When positive charge carriers (holes) in CsAlO2 [Fd-3m, No. 227] is calculated with r2SCAN+SOC, the Seebeck coefficient at 600 K and a carrier concentration of 1e+18 cm⁻³ is 811 μV/K, the Seebeck coefficient at 600 K and a carrier concentration of 1e+19 cm⁻³ is 612 μV/K, the Seebeck coefficient at 600 K and a carrier concentration of 1e+20 cm⁻³ is 414 μV/K and the Seebeck coefficient at 600 K and a carrier concentration of 1e+21 cm⁻³ is 215 μV/K.
We ran r2SCAN+SOC on positive charge carriers (holes) in TlAlCl4 [Pnma, No. 62] and found that its Seebeck coefficient at 600 K and a carrier concentration of 1e+18 cm⁻³ is 725 μV/K, its Seebeck coefficient at 600 K and a carrier concentration of 1e+19 cm⁻³ is 526 μV/K, its Seebeck coefficient at 600 K and a carrier concentration of 1e+20 cm⁻³ is 328 μV/K and its Seebeck coefficient at 600 K and a carrier concentration of 1e+21 cm⁻³ is 133 μV/K.
When conduction-band electrons in KInTe2 [I4/mcm, No. 140] is calculated with r2SCAN+SOC, the Seebeck coefficient at 600 K and a carrier concentration of 1e+18 cm⁻³ is -458 μV/K, the Seebeck coefficient at 600 K and a carrier concentration of 1e+19 cm⁻³ is -270 μV/K, the Seebeck coefficient at 600 K and a carrier concentration of 1e+20 cm⁻³ is -145 μV/K and the Seebeck coefficient at 600 K and a carrier concentration of 1e+21 cm⁻³ is -75 μV/K.
When positive charge carriers (holes) in TmNbO4 [C2/c, No. 15] is calculated with r2SCAN+SOC, the Seebeck coefficient at 600 K and a carrier concentration of 1e+18 cm⁻³ is 748 μV/K, the Seebeck coefficient at 600 K and a carrier concentration of 1e+19 cm⁻³ is 550 μV/K, the Seebeck coefficient at 600 K and a carrier concentration of 1e+20 cm⁻³ is 354 μV/K and the Seebeck coefficient at 600 K and a carrier concentration of 1e+21 cm⁻³ is 178 μV/K.
We ran HSE06+SOC on positive charge carriers (holes) in Bi2(SO4)3 [C2/c, No. 15] and found that its Seebeck coefficient at 600 K and a carrier concentration of 1e+18 cm⁻³ is 782 μV/K, its Seebeck coefficient at 600 K and a carrier concentration of 1e+19 cm⁻³ is 583 μV/K, its Seebeck coefficient at 600 K and a carrier concentration of 1e+20 cm⁻³ is 385 μV/K and its Seebeck coefficient at 600 K and a carrier concentration of 1e+21 cm⁻³ is 184 μV/K.
When conduction-band electrons in YAuGe [P63mc, No. 186] is calculated with r2SCAN+SOC (remark: The undoped crystal's own electrons and holes change the coefficient by 10 μV/K or more up to 10²¹ per cm³ at 300 K, up to 10²¹ at 600 K and up to 10²¹ at 900 K, and the second set's often at heavier doping and lower temperature too. Those values hang on the overlap, and on giving electrons and holes the same relaxation time. r2SCAN can close a real gap. HSE06 gives these bands no gap), the Seebeck coefficient at 600 K and a carrier concentration of 1e+18 cm⁻³ is -17 μV/K, the Seebeck coefficient at 600 K and a carrier concentration of 1e+19 cm⁻³ is -19 μV/K, the Seebeck coefficient at 600 K and a carrier concentration of 1e+20 cm⁻³ is -30 μV/K and the Seebeck coefficient at 600 K and a carrier concentration of 1e+21 cm⁻³ is -82 μV/K.
When conduction-band electrons in As2SeS2 [R-3m, No. 166] is calculated with r2SCAN+SOC (remark: The undoped crystal's own electrons and holes change the coefficient by 10 μV/K or more up to 10¹⁹ per cm³ at 900 K, and the second set's often at heavier doping and lower temperature too. Those values hang on the gap, and on giving electrons and holes the same relaxation time. r2SCAN usually makes a gap too narrow. HSE06 gives these bands a gap of 1.16 eV), the Seebeck coefficient at 600 K and a carrier concentration of 1e+18 cm⁻³ is -576 μV/K, the Seebeck coefficient at 600 K and a carrier concentration of 1e+19 cm⁻³ is -382 μV/K, the Seebeck coefficient at 600 K and a carrier concentration of 1e+20 cm⁻³ is -203 μV/K and the Seebeck coefficient at 600 K and a carrier concentration of 1e+21 cm⁻³ is -121 μV/K.
We ran r2SCAN+SOC on electrons in Bi2Ge3O9 [P63/m] and found that its Seebeck coefficient at 600 K and a carrier concentration of 1e+18 cm⁻³ is -658 μV/K, its Seebeck coefficient at 600 K and a carrier concentration of 1e+19 cm⁻³ is -460 μV/K, its Seebeck coefficient at 600 K and a carrier concentration of 1e+20 cm⁻³ is -269 μV/K and its Seebeck coefficient at 600 K and a carrier concentration of 1e+21 cm⁻³ is -102 μV/K.
When positive charge carriers (holes) in BaSrMgP2 [Cmc21, No. 36] is calculated with r2SCAN+SOC, the Seebeck coefficient at 600 K and a carrier concentration of 1e+18 cm⁻³ is 634 μV/K, the Seebeck coefficient at 600 K and a carrier concentration of 1e+19 cm⁻³ is 437 μV/K, the Seebeck coefficient at 600 K and a carrier concentration of 1e+20 cm⁻³ is 250 μV/K and the Seebeck coefficient at 600 K and a carrier concentration of 1e+21 cm⁻³ is 96 μV/K.
We ran r2SCAN+SOC on positive charge carriers (holes) in MgS [R3m, No. 160] and found that its Seebeck coefficient at 600 K and a carrier concentration of 1e+18 cm⁻³ is 742 μV/K, its Seebeck coefficient at 600 K and a carrier concentration of 1e+19 cm⁻³ is 545 μV/K, its Seebeck coefficient at 600 K and a carrier concentration of 1e+20 cm⁻³ is 351 μV/K and its Seebeck coefficient at 600 K and a carrier concentration of 1e+21 cm⁻³ is 182 μV/K.
We ran r2SCAN+SOC on holes in Ge2Sb2Se5 [P-3m1] (remark: The undoped crystal's own electrons and holes change the coefficient by 10 μV/K or more up to 10¹⁸ per cm³ at 600 K and up to 10¹⁹ at 900 K, and the second set's often at heavier doping and lower temperature too. Those values hang on the gap, and on giving electrons and holes the same relaxation time. r2SCAN usually makes a gap too narrow. HSE06 gives these bands a gap of 0.38 eV) and found that its Seebeck coefficient at 600 K and a carrier concentration of 1e+18 cm⁻³ is 246 μV/K, its Seebeck coefficient at 600 K and a carrier concentration of 1e+19 cm⁻³ is 334 μV/K, its Seebeck coefficient at 600 K and a carrier concentration of 1e+20 cm⁻³ is 202 μV/K and its Seebeck coefficient at 600 K and a carrier concentration of 1e+21 cm⁻³ is 83 μV/K.
We ran r2SCAN+SOC on conduction-band electrons in CoGa3 [P42/mnm, No. 136] (remark: The undoped crystal's own electrons and holes change the coefficient by 10 μV/K or more up to 10²¹ per cm³ at 300 K, up to 10²¹ at 600 K and up to 10²¹ at 900 K, and the second set's often at heavier doping and lower temperature too. Those values hang on the overlap, and on giving electrons and holes the same relaxation time) and found that its Seebeck coefficient at 600 K and a carrier concentration of 1e+18 cm⁻³ is -16 μV/K, its Seebeck coefficient at 600 K and a carrier concentration of 1e+19 cm⁻³ is -16 μV/K, its Seebeck coefficient at 600 K and a carrier concentration of 1e+20 cm⁻³ is -15 μV/K and its Seebeck coefficient at 600 K and a carrier concentration of 1e+21 cm⁻³ is -18 μV/K.
We ran r2SCAN+SOC on positive charge carriers (holes) in CaAs2O6 [P-31m, No. 162] (remark: The holes are so heavy that they may hop rather than move in bands, which the calculation assumes) and found that its Seebeck coefficient at 600 K and a carrier concentration of 1e+18 cm⁻³ is 887 μV/K, its Seebeck coefficient at 600 K and a carrier concentration of 1e+19 cm⁻³ is 688 μV/K, its Seebeck coefficient at 600 K and a carrier concentration of 1e+20 cm⁻³ is 490 μV/K and its Seebeck coefficient at 600 K and a carrier concentration of 1e+21 cm⁻³ is 292 μV/K.
We ran HSE06+SOC on electrons in IrSb2 [P21/c] and found that its Seebeck coefficient at 600 K and a carrier concentration of 1e+18 cm⁻³ is -687 μV/K, its Seebeck coefficient at 600 K and a carrier concentration of 1e+19 cm⁻³ is -503 μV/K, its Seebeck coefficient at 600 K and a carrier concentration of 1e+20 cm⁻³ is -306 μV/K and its Seebeck coefficient at 600 K and a carrier concentration of 1e+21 cm⁻³ is -122 μV/K.
We ran HSE06+SOC on conduction-band electrons in Tl2SiS3 [P-1, No. 2] and found that its Seebeck coefficient at 600 K and a carrier concentration of 1e+18 cm⁻³ is -668 μV/K, its Seebeck coefficient at 600 K and a carrier concentration of 1e+19 cm⁻³ is -470 μV/K, its Seebeck coefficient at 600 K and a carrier concentration of 1e+20 cm⁻³ is -274 μV/K and its Seebeck coefficient at 600 K and a carrier concentration of 1e+21 cm⁻³ is -92 μV/K.
When conduction-band electrons in Sc6TeO12 [R-3, No. 148] is calculated with HSE06+SOC, the Seebeck coefficient at 600 K and a carrier concentration of 1e+18 cm⁻³ is -678 μV/K, the Seebeck coefficient at 600 K and a carrier concentration of 1e+19 cm⁻³ is -480 μV/K, the Seebeck coefficient at 600 K and a carrier concentration of 1e+20 cm⁻³ is -286 μV/K and the Seebeck coefficient at 600 K and a carrier concentration of 1e+21 cm⁻³ is -113 μV/K.
We ran HSE06+SOC on positive charge carriers (holes) in B1 ZnO and found that its Seebeck coefficient at 600 K and a carrier concentration of 1e+18 cm⁻³ is 865 μV/K, its Seebeck coefficient at 600 K and a carrier concentration of 1e+19 cm⁻³ is 667 μV/K, its Seebeck coefficient at 600 K and a carrier concentration of 1e+20 cm⁻³ is 469 μV/K and its Seebeck coefficient at 600 K and a carrier concentration of 1e+21 cm⁻³ is 272 μV/K.
We ran HSE06+SOC on conduction-band electrons in PdSi3P2 [P1, No. 1] and found that its Seebeck coefficient at 600 K and a carrier concentration of 1e+18 cm⁻³ is -234 μV/K, its Seebeck coefficient at 600 K and a carrier concentration of 1e+19 cm⁻³ is -239 μV/K and its Seebeck coefficient at 600 K and a carrier concentration of 1e+20 cm⁻³ is -104 μV/K.
When positive charge carriers (holes) in SrSbF5 [Pbcm, No. 57] is calculated with HSE06+SOC, the Seebeck coefficient at 600 K and a carrier concentration of 1e+18 cm⁻³ is 728 μV/K, the Seebeck coefficient at 600 K and a carrier concentration of 1e+19 cm⁻³ is 530 μV/K, the Seebeck coefficient at 600 K and a carrier concentration of 1e+20 cm⁻³ is 333 μV/K and the Seebeck coefficient at 600 K and a carrier concentration of 1e+21 cm⁻³ is 152 μV/K.
We ran HSE06+SOC on holes in Cd2TeSe [R3m] and found that its Seebeck coefficient at 600 K and a carrier concentration of 1e+18 cm⁻³ is 498 μV/K, its Seebeck coefficient at 600 K and a carrier concentration of 1e+19 cm⁻³ is 305 μV/K, its Seebeck coefficient at 600 K and a carrier concentration of 1e+20 cm⁻³ is 142 μV/K and its Seebeck coefficient at 600 K and a carrier concentration of 1e+21 cm⁻³ is 49 μV/K.
We ran r2SCAN+SOC on positive charge carriers (holes) in Be2SnGeP4 [I-4, No. 82] and found that its Seebeck coefficient at 600 K and a carrier concentration of 1e+18 cm⁻³ is 583 μV/K, its Seebeck coefficient at 600 K and a carrier concentration of 1e+19 cm⁻³ is 387 μV/K, its Seebeck coefficient at 600 K and a carrier concentration of 1e+20 cm⁻³ is 208 μV/K and its Seebeck coefficient at 600 K and a carrier concentration of 1e+21 cm⁻³ is 79 μV/K.
We ran r2SCAN+SOC on conduction-band electrons in PrTeCl [P4/nmm, No. 129] (remark: The undoped crystal's own electrons and holes change the coefficient by 10 μV/K or more up to 10¹⁸ per cm³ at 600 K and up to 10¹⁹ at 900 K, and the second set's often at heavier doping and lower temperature too. Those values hang on the gap, and on giving electrons and holes the same relaxation time. r2SCAN usually makes a gap too narrow. In the DFT code and without spin-orbit coupling, HSE06 gives these bands a gap of 1.01 eV) and found that its Seebeck coefficient at 600 K and a carrier concentration of 1e+18 cm⁻³ is -384 μV/K, its Seebeck coefficient at 600 K and a carrier concentration of 1e+19 cm⁻³ is -276 μV/K and its Seebeck coefficient at 600 K and a carrier concentration of 1e+20 cm⁻³ is -108 μV/K.
We ran HSE06+SOC on conduction-band electrons in nalipoite (NaLi2PO4) and found that its Seebeck coefficient at 600 K and a carrier concentration of 1e+18 cm⁻³ is -511 μV/K, its Seebeck coefficient at 600 K and a carrier concentration of 1e+19 cm⁻³ is -315 μV/K and its Seebeck coefficient at 600 K and a carrier concentration of 1e+20 cm⁻³ is -138 μV/K.
When positive charge carriers (holes) in LuBi2O4Cl [P4/mmm, No. 123] is calculated with HSE06+SOC, the Seebeck coefficient at 600 K and a carrier concentration of 1e+18 cm⁻³ is 672 μV/K, the Seebeck coefficient at 600 K and a carrier concentration of 1e+19 cm⁻³ is 475 μV/K, the Seebeck coefficient at 600 K and a carrier concentration of 1e+20 cm⁻³ is 281 μV/K and the Seebeck coefficient at 600 K and a carrier concentration of 1e+21 cm⁻³ is 122 μV/K.
We ran r2SCAN+SOC on positive charge carriers (holes) in NaCuTiS3 [Pnma, No. 62] (remark: The undoped crystal's own electrons and holes change the coefficient by 10 μV/K or more up to 10¹⁸ per cm³ at 300 K, up to 10²⁰ at 600 K and up to 10²⁰ at 900 K, and the second set's often at heavier doping and lower temperature too. Those values hang on the gap, and on giving electrons and holes the same relaxation time. r2SCAN usually makes a gap too narrow. HSE06 gives these bands a gap of 0.96 eV) and found that its Seebeck coefficient at 600 K and a carrier concentration of 1e+18 cm⁻³ is 58 μV/K, its Seebeck coefficient at 600 K and a carrier concentration of 1e+19 cm⁻³ is 128 μV/K, its Seebeck coefficient at 600 K and a carrier concentration of 1e+20 cm⁻³ is 231 μV/K and its Seebeck coefficient at 600 K and a carrier concentration of 1e+21 cm⁻³ is 65 μV/K.
We ran HSE06+SOC on conduction-band electrons in MgAl2Se4 [I-4, No. 82] and found that its Seebeck coefficient at 600 K and a carrier concentration of 1e+18 cm⁻³ is -503 μV/K, its Seebeck coefficient at 600 K and a carrier concentration of 1e+19 cm⁻³ is -311 μV/K, its Seebeck coefficient at 600 K and a carrier concentration of 1e+20 cm⁻³ is -156 μV/K and its Seebeck coefficient at 600 K and a carrier concentration of 1e+21 cm⁻³ is -60 μV/K.
We ran HSE06+SOC on conduction-band electrons in Al4C2SeS [I-4, No. 82] and found that its Seebeck coefficient at 600 K and a carrier concentration of 1e+18 cm⁻³ is -448 μV/K, its Seebeck coefficient at 600 K and a carrier concentration of 1e+19 cm⁻³ is -257 μV/K and its Seebeck coefficient at 600 K and a carrier concentration of 1e+20 cm⁻³ is -112 μV/K.
When positive charge carriers (holes) in NaCuSe [P4/nmm, No. 129] is calculated with r2SCAN+SOC (remark: The undoped crystal's own electrons and holes change the coefficient by 10 μV/K or more up to 10¹⁸ per cm³ at 600 K and up to 10¹⁹ at 900 K, and the second set's often at heavier doping and lower temperature too. Those values, of which some even have their sign reversed, hang on the gap, and on giving electrons and holes the same relaxation time. r2SCAN usually makes a gap too narrow. HSE06 gives these bands a gap of 1.16 eV), the Seebeck coefficient at 600 K and a carrier concentration of 1e+18 cm⁻³ is 524 μV/K, the Seebeck coefficient at 600 K and a carrier concentration of 1e+19 cm⁻³ is 486 μV/K, the Seebeck coefficient at 600 K and a carrier concentration of 1e+20 cm⁻³ is 297 μV/K and the Seebeck coefficient at 600 K and a carrier concentration of 1e+21 cm⁻³ is 132 μV/K.
We ran HSE06+SOC on positive charge carriers (holes) in SiAsSe3 [R-3, No. 148] and found that its Seebeck coefficient at 600 K and a carrier concentration of 1e+18 cm⁻³ is 576 μV/K, its Seebeck coefficient at 600 K and a carrier concentration of 1e+19 cm⁻³ is 378 μV/K, its Seebeck coefficient at 600 K and a carrier concentration of 1e+20 cm⁻³ is 185 μV/K and its Seebeck coefficient at 600 K and a carrier concentration of 1e+21 cm⁻³ is 49 μV/K.
When positive charge carriers (holes) in 6H hexagonal perovskite Ba3SrTa2O9 is calculated with HSE06+SOC (remark: The holes are so heavy that they may hop rather than move in bands, which the calculation assumes), the Seebeck coefficient at 600 K and a carrier concentration of 1e+18 cm⁻³ is 830 μV/K, the Seebeck coefficient at 600 K and a carrier concentration of 1e+19 cm⁻³ is 632 μV/K, the Seebeck coefficient at 600 K and a carrier concentration of 1e+20 cm⁻³ is 433 μV/K and the Seebeck coefficient at 600 K and a carrier concentration of 1e+21 cm⁻³ is 232 μV/K.
We ran r2SCAN+SOC on conduction-band electrons in AgBiZnO4 [Imma, No. 74] (remark: The undoped crystal's own electrons and holes change the coefficient by 10 μV/K or more up to 10²⁰ per cm³ at 300 K, up to 10²⁰ at 600 K and up to 10²⁰ at 900 K, and the second set's often at heavier doping and lower temperature too. Those values hang on the overlap, and on giving electrons and holes the same relaxation time. r2SCAN can close a real gap. HSE06 gives these bands a gap of 0.37 eV) and found that its Seebeck coefficient at 600 K and a carrier concentration of 1e+18 cm⁻³ is -59 μV/K, its Seebeck coefficient at 600 K and a carrier concentration of 1e+19 cm⁻³ is -59 μV/K, its Seebeck coefficient at 600 K and a carrier concentration of 1e+20 cm⁻³ is -63 μV/K and its Seebeck coefficient at 600 K and a carrier concentration of 1e+21 cm⁻³ is -35 μV/K.
We ran r2SCAN+SOC on positive charge carriers (holes) in CaTi2O5 [Pmmn, No. 59] and found that its Seebeck coefficient at 600 K and a carrier concentration of 1e+18 cm⁻³ is 823 μV/K, its Seebeck coefficient at 600 K and a carrier concentration of 1e+19 cm⁻³ is 625 μV/K, its Seebeck coefficient at 600 K and a carrier concentration of 1e+20 cm⁻³ is 427 μV/K and its Seebeck coefficient at 600 K and a carrier concentration of 1e+21 cm⁻³ is 235 μV/K.